DFT results

formula  symmetry  system  functional  remark  result
potassium barium antimonide (KBaSb)  F-43m, No. 216  -  r2SCAN+rVV10 with independent particles and HSE06's gap, where absorption reaches 1 per μm  by direct transitions alone, 0.15 eV above the indirect gap  absorption onset (α = 1 μm⁻¹) 1.97 eV
WO2Br2  Cc  -  an independent-particle absorption spectrum (r2SCAN+D4, shifted to HSE06's gap)  -  absorption onset (α = 1 μm⁻¹) 2.39 eV; ion-clamped dielectric constant within the independent-particle approximation (IPA) 5.82; spread in the absorption edge across light polarizations 0.42 eV; linear absorption coefficient at a wavelength of 350 nm 62.43 per μm; calculated blueshift of the optical absorption onset from the electronic band gap 0.32 eV
Ca2HgBr6  P-31m  gap: HSE06, wavelength: 589, thickness: 500  PBE with independent particles and HSE06's gap, where absorption reaches 1 per μm  -  absorption onset (α = 1 μm⁻¹) 2.77 eV
rubidium beryllium fluoride (RbBe2F5)  C2, No. 5  gap: HSE06, wavelength: 589, thickness: 500  r2SCAN with independent particles and HSE06's gap, where absorption reaches 1 per μm  by direct transitions alone, 0.09 eV above the indirect gap  absorption onset (α = 1 μm⁻¹) 9.54 eV
HfTi2O3N2  Cmcm, No. 63  -  r2SCAN with independent particles and HSE06's gap, where absorption reaches 1 per μm  by direct transitions alone, 0.43 eV above the indirect gap  absorption onset (α = 1 μm⁻¹) 3.27 eV
SnGeS2  Pmn21  -  r2SCAN with independent particles and optB86b-vdW's gap, where absorption reaches 1 per μm  by direct transitions alone, 0.43 eV above the indirect gap  absorption onset (α = 1 μm⁻¹) 1.20 eV
SrGeO3  Pm-3m  -  r2SCAN with independent particles and r2SCAN's gap, where absorption reaches 1 per μm  by direct transitions alone, 0.79 eV above the indirect gap  absorption onset (α = 1 μm⁻¹) 1.74 eV
cesium diuranate  C2/m, No. 12  gap: HSE06, wavelength: 589, thickness: 500  PBEsol with independent particles and HSE06's gap, where absorption reaches 1 per μm  -  absorption onset (α = 1 μm⁻¹) 3.94 eV
CaCdPCl  P-3m1, No. 164  -  r2SCAN+rVV10 with independent particles and HSE06's gap, where absorption reaches 1 per μm  -  absorption onset (α = 1 μm⁻¹) 2.64 eV
cesium calcium tin hydride (Cs2CaSnH6)  P4mm, No. 99  -  r2SCAN with independent particles and r2SCAN's gap, where absorption reaches 1 per μm  -  absorption onset (α = 1 μm⁻¹) 0.62 eV
silicon dibromide  Pnma, No. 62  gap: HSE06, wavelength: 282, thickness: 500  r2SCAN with independent particles and HSE06's gap, where absorption reaches 1 per μm  -  absorption onset (α = 1 μm⁻¹) 2.65 eV
anosovite-type tantalum(V) nitride  -  -  r2SCAN with independent particles and HSE06's gap, where absorption reaches 1 per μm  by direct transitions alone, 0.22 eV above the indirect gap  absorption onset (α = 1 μm⁻¹) 2.48 eV
2H-LiNbSe2  P63/mmc  -  r2SCAN+rVV10 with independent particles and HSE06's gap, where absorption reaches 1 per μm  by direct transitions alone, 0.69 eV above the indirect gap  absorption onset (α = 1 μm⁻¹) 1.71 eV
La4Ge3S12  R3c  -  r2SCAN+rVV10 with independent particles and HSE06's gap, where absorption reaches 1 per μm  by direct transitions alone, 0.13 eV above the indirect gap  absorption onset (α = 1 μm⁻¹) 3.14 eV
CdSiSe2S  C2221  -  r2SCAN with independent particles and HSE06's gap, where absorption reaches 1 per μm  by direct transitions alone, 0.17 eV above the indirect gap  absorption onset (α = 1 μm⁻¹) 3.36 eV
gallium antimonate  Cmmm, No. 65  gap: HSE06, wavelength: 589, thickness: 500  r2SCAN with independent particles and HSE06's gap, where absorption reaches 1 per μm  -  absorption onset (α = 1 μm⁻¹) 3.80 eV
spinel CdIn2O4  Fd-3m  -  r2SCAN with independent particles and HSE06's gap, where absorption reaches 1 per μm  by direct transitions alone, 0.41 eV above the indirect gap  absorption onset (α = 1 μm⁻¹) 2.93 eV
MgAsS3  C2/m, No. 12  -  r2SCAN with independent particles and HSE06's gap, where absorption reaches 1 per μm  by direct transitions alone, 0.24 eV above the indirect gap  absorption onset (α = 1 μm⁻¹) 3.45 eV
CsGa3  I-4m2  -  r2SCAN with independent particles and r2SCAN's gap, where absorption reaches 1 per μm  by direct transitions alone, 0.24 eV above the indirect gap  absorption onset (α = 1 μm⁻¹) 0.55 eV
monoclinic sodium antimony disulfide  -  gap: HSE06, wavelength: 589, thickness: 500  r2SCAN+rVV10 with independent particles and HSE06's gap, where absorption reaches 1 per μm  0.33 eV above the gap  absorption onset (α = 1 μm⁻¹) 1.71 eV
potassium yttrium telluride (KYTe2)  R-3m, No. 166  -  r2SCAN+rVV10 with independent particles and HSE06's gap, where absorption reaches 1 per μm  by direct transitions alone, 1.05 eV above the indirect gap  absorption onset (α = 1 μm⁻¹) 3.02 eV
chalcopyrite AGSe  -  -  r2SCAN+rVV10 with independent particles and HSE06's gap, where absorption reaches 1 per μm  -  absorption onset (α = 1 μm⁻¹) 1.59 eV
bismuth sulfide iodide  P3m1, No. 156  -  r2SCAN+rVV10 with independent particles and r2SCAN+rVV10's gap, where absorption reaches 1 per μm  by direct transitions alone, 0.11 eV above the indirect gap  absorption onset (α = 1 μm⁻¹) 2.24 eV
NbOBr2  P-1  gap: HSE06, wavelength: 473, thickness: 500  r2SCAN+D4 with independent particles and HSE06's gap, where absorption reaches 1 per μm  by direct transitions alone, 0.31 eV above the indirect gap  absorption onset (α = 1 μm⁻¹) 2.07 eV